First-principles data

crystal  system  functional  remark  N 1s binding energy (referenced to the vacuum level, calibrated to one measured line) [eV]
α-cristobalite SiO2(101) with 4.9 NH2 per nm²  surface N atom (bonded to 2 H and Si; level with the surface's top heavy atom; one of 4 alike)  PBEsol ΔSCF on r²SCAN+rVV10 geometries  its lab check passed, but had no case like this; one of several forms of this termination; the surface is metastable, as it has a lower form  403.11